Calculated properties

With r2SCAN+rVV10, we obtain for polar orthorhombic (Pca21) Hf0.5Zr0.5O2 with Fe on 6.25% of the cation sites and compensating vacancies on 1.56% of the O sites (stress-free, one quasi-random Hf15Zr15Fe2O63 cell, lowest unconstrained path found for polarization reversal in 32 formula units) a transition-state cell volume normalized per cation site of 33.43 Å3 and a calculated band gap Eg (at the transition state) of 2.2 eV.

With r2SCAN+rVV10, we obtain for antipolar orthorhombic (Pbca) ZrO2 with Si on 6.25% of the cation sites (stress-free, one quasi-random Zr30Si2O64 cell) a cell volume normalized per cation site of 33.23 Å3.

Calculations on Mg-doped tetragonal (P42/nmc) Hf0.5Zr0.5O2 with Mg on 3.12% of cation sites and compensating vacancies on 1.56% of O sites (clamped to the polar phase's (111) plane at +2% biaxial strain, in its own lowest orientation, one quasi-random Zr16Hf15MgO63 cell) with r2SCAN+rVV10 (remark: the tetragonal cell is distorted, and is tetragonal only on average) yield a cell volume normalized per cation site of 33.74 Å3 and a mean in-plane stress (tensile positive) of 2.3 GPa.

With r2SCAN+rVV10, we obtain for wurtzite GaN with Ca on 4.17% of the cation sites and Si on 4.17% of the cation sites (stress-free, one quasi-random Ga44Ca2Si2N48 cell, lowest unconstrained path found for polarization reversal in 48 formula units) a transition-state cell volume normalized per cation site of 23.41 Å3, a ratio of lattice constants c/a at the transition state of 1.650 and a calculated band gap Eg (at the transition state) of 2.2 eV.

With r2SCAN+rVV10, we obtain for polar orthorhombic (Pca21) HfO2 with Si on 6.25% of the cation sites ((001) film at -1% biaxial strain, one quasi-random Hf30Si2O64 cell) a cell volume normalized per cation site of 32.50 Å3, an average polar anion displacement relative to the fluorite structure of 0.232 angstrom and a mean in-plane stress (tensile positive) of -4.2 GPa.

With r2SCAN+rVV10, we obtain for wurtzite Ga0.75Sc0.25N alloyed with B at 12.5% of the cation sites (stress-free, one quasi-random Ga30Sc12B6N48 cell, lowest unconstrained path found for polarization reversal in 48 formula units) a transition-state cell volume normalized per cation site of 22.88 Å3, a ratio of lattice constants c/a at the transition state of 1.539 and a calculated band gap Eg (at the transition state) of 2.1 eV.

Calculations on ZB ZnO containing scandium dopants on 4.17% of cation sites and compensating cation vacancies at a site fraction of 2.08% (stress-free, one quasi-random Zn45Sc2O48 cell) with r2SCAN+rVV10 yield a cell volume normalized per cation site of 23.56 Å3.

With r2SCAN+rVV10, we obtain for gadolinium and niobium co-doped tetragonal-phase ZrO2 (P42/nmc), at 3.12% and 3.12% of cation sites, respectively (stress-free, one quasi-random Zr30GdNbO64 cell) a cell volume normalized per cation site of 33.75 Å3.

With r2SCAN+rVV10, we obtain for polar orthorhombic (Pca21) ZrO2 with Pb on 3.12% of the cation sites and compensating vacancies on 1.56% of the O sites (stress-free, one quasi-random Zr31PbO63 cell, lowest unconstrained path found for polarization reversal in 32 formula units) a transition-state cell volume normalized per cation site of 34.16 Å3 and a calculated band gap Eg (at the transition state) of 3.4 eV.

With r2SCAN+rVV10, we obtain for antipolar orthorhombic (Pbca) HfO2 with Si on 12.5% of the cation sites, with the dopants clustered on neighbouring sites (stress-free, Hf28Si4O64 cell) a cell volume normalized per cation site of 32.16 Å3.

With r2SCAN+rVV10, we obtain for Ba-substituted m-phase HfO2 (P21/c) with a Ba cation fraction of 3.12% and a compensating O-vacancy fraction of 1.56% (clamped to the polar phase's (111) plane at +3% biaxial strain, in its own lowest orientation, one quasi-random Hf31BaO63 cell) a cell volume normalized per cation site of 33.90 Å3 and a mean in-plane stress (tensile positive) of 0.4 GPa.

Calculations on P42/nmc Hf0.5Zr0.5O2 containing 3.12% uncompensated V_O per O site (stress-free, one quasi-random Hf16Zr16O62 cell) with r2SCAN+rVV10 yield a cell volume normalized per cation site of 33.13 Å3.